DFT results

| Crystal | System | Functional | Remark | Isotropic hyperfine parameter a for ¹⁷O [MHz] | A_dip(¹⁷O) (A∥ = A_iso + 2A_dip) [MHz] | Oxygen-17 quadrupole coupling constant (QCC) [MHz] | Voronoi atomic spin population ρ [electrons] |
|---|---|---|---|---|---|---|---|
| low quartz (SiO2) | Re dopant on a Si site (Re_Si), charge -1, spin 2, about C2 symmetry, nucleus: O with 2 Si at 1.59 to 1.62 Å, 3.55 Å from the atom with the most spin, mean of 2 alike | DD-PBE0 on HSE06 geometries | the ground state is unsure | -0.49 | -0.23 | -5.85 | 0.005 |